We ran rev-vdW-DF2 on the surface reaction Si2H6(ad) → SiH3SiH2(ad) + H(ad) on the Si termination of C54-TiSi2(111) in the presence of 5.9 preadsorbed I atoms per nm² (1.36 nm² cell) (remark: this method missed its lab check on clean surfaces' barriers; the layer has a lower arrangement that the search missed; the surface itself rearranges; the layer rearranges into a higher form than its reference, and a lower one may exist) and found that its E_a from the adsorbed reactant is 0.62 eV.